Simulation summary

Task: estimate the rSCAN result for SnNiTe2 [R-3m].
Answer: density of states within about 0.2 eV of the Fermi energy 0.665 states/eV per atom and Fermi velocity averaged over the Fermi surface 6.800 10⁵ m/s

Q: What does r2SCAN meta-GGA give for ScHfZr2 [P4/mmm]?
A: The density of states within about 0.2 eV of the Fermi energy is 1.430 states/eV per atom, the Fermi velocity averaged over the Fermi surface is 3.096 10⁵ m/s, the Drude plasma energy ħω_p averaged over directions is 4.612 eV, the in-plane Drude plasma frequency is 4.752 eV, the intraband plasma frequency ωp (E ∥ c) is 4.317 eV and the bulk resistivity × MFP, directional mean is 8.670 10⁻¹⁶ Ω m².

Q: What does DFT (PBEsol) give for VWNbC3 [Amm2]?
A: The density of states within about 0.2 eV of the Fermi energy is 0.714 states/eV per atom, the modulus of rigidity (Hill average) is 162.5 GPa, the VRH Young's modulus is 417.6 GPa, the Drude plasma energy ħω_p averaged over directions is 4.208 eV, the bulk resistivity × MFP, directional mean is 9.034 10⁻¹⁶ Ω m² and the νH is 0.284.

Q: What does HSE06 hybrid DFT give for Zr2CuN [R3m]?
A: The density of states within about 0.2 eV of the Fermi energy is 0.325 states/eV per atom and the Fermi velocity averaged over the Fermi surface is 3.457 10⁵ m/s.

Q: What does DFT (PBEsol) give for RuNiCu2Al4 [Pmmm]?
A: The density of states within about 0.2 eV of the Fermi energy is 0.347 states/eV per atom, the modulus of rigidity (Hill average) is 75.88 GPa, the VRH Young's modulus is 196.9 GPa, the νH is 0.297, the polycrystalline longitudinal elastic wave velocity vl is 6.374 km s⁻¹ and the transverse acoustic velocity vT in polycrystalline form is 3.423 km s⁻¹.

Q: What does r2SCAN meta-GGA give for Ge7C [Pm]?
A: The density of states within about 0.2 eV of the Fermi energy is 0.077 states/eV per atom.

Q: What does HSE06+D3(BJ) give for WNbS2Se2 [P3m1]?
A: The density of states within about 0.2 eV of the Fermi energy is 0.358 states/eV per atom.

Task: estimate the WC result for Ag3Li5 [Cmmm].
Answer: density of states within about 0.2 eV of the Fermi energy 0.349 states/eV per atom

Task: estimate the WC result for RuV5Ge2 [P-4m2].
Answer: density of states within about 0.2 eV of the Fermi energy 0.539 states/eV per atom

Q: What does r2SCAN+SOC give for SnTlMn [I4mm]?
A: The density of states within about 0.2 eV of the Fermi energy is 0.578 states/eV per atom, the largest local magnetic moment (spin contribution) is 3.913 μ_B and the magnitude of the largest atomic orbital magnetic moment is 0.008 μ_B.

Task: estimate the r2SCAN+D3(BJ) result for HfVSe3Te [P3m1] (on the lattice of HfSnSe3Te).
Answer: density of states within about 0.2 eV of the Fermi energy 0.499 states/eV per atom, spin polarisation near the Fermi level 73.60 % and largest local magnetic moment (spin contribution) 1.685 μ_B

Task: estimate the revTPSS result for CsCo2P2 [I4/mmm] (+1.6% uniaxial strain along [001], other dimensions held).
Answer: density of states within about 0.2 eV of the Fermi energy 0.476 states/eV per atom

Task: estimate the r2SCAN meta-GGA result for TaGeSi [C2/m].
Answer: density of states within about 0.2 eV of the Fermi energy 0.256 states/eV per atom and bulk resistivity × MFP, directional mean 13.57 10⁻¹⁶ Ω m²

Task: estimate the HSE06 hybrid DFT result for TiMoSiGe3 [C2] (-1.5% biaxial strain parallel to (010)).
Answer: density of states within about 0.2 eV of the Fermi energy 0.196 states/eV per atom and mean in-plane normal stress in the tension-positive convention -6.240 GPa

Task: estimate the DFT-LDA result for In2B2AsBi3 [C2].
Answer: density of states within about 0.2 eV of the Fermi energy 0.032 states/eV per atom

Q: What does r2SCAN+rVV10 give for TiZrHfTe6 [P3m1]?
A: The density of states within about 0.2 eV of the Fermi energy is 0.317 states/eV per atom.

Task: estimate the v2-sregTM result for LaTaSi3 [P63/mmc].
Answer: density of states within about 0.2 eV of the Fermi energy 0.441 states/eV per atom

Task: estimate the rev-vdW-DF2 result for SnAu2Ba [R-3m].
Answer: density of states within about 0.2 eV of the Fermi energy 0.471 states/eV per atom and Fermi velocity averaged over the Fermi surface 6.714 10⁵ m/s

Task: estimate the HSE06 hybrid DFT result for CSi4 [Imm2].
Answer: density of states within about 0.2 eV of the Fermi energy 0.027 states/eV per atom

Task: estimate the MS1 result for NbAl4 [R-3m].
Answer: density of states within about 0.2 eV of the Fermi energy 0.502 states/eV per atom

Task: estimate the DFT (PBEsol) result for La2Sc2Si2N [I4/mmm].
Answer: density of states within about 0.2 eV of the Fermi energy 0.831 states/eV per atom, modulus of rigidity (Hill average) 51.86 GPa, VRH Young's modulus 129.4 GPa, C11 181.3 GPa, C12 57.04 GPa and C13 36.35 GPa

Task: estimate the DFT-LDA result for Hf3Zn2Sn [P4/mmm].
Answer: density of states within about 0.2 eV of the Fermi energy 0.679 states/eV per atom

Task: estimate the HSE06 hybrid DFT result for Au2SiSb [R3m].
Answer: density of states within about 0.2 eV of the Fermi energy 0.403 states/eV per atom and Fermi velocity averaged over the Fermi surface 9.470 10⁵ m/s

Q: What does AM05 give for Zr2CN [P63/mmc] (on the lattice of Nb2CN)?
A: The density of states within about 0.2 eV of the Fermi energy is 0.345 states/eV per atom.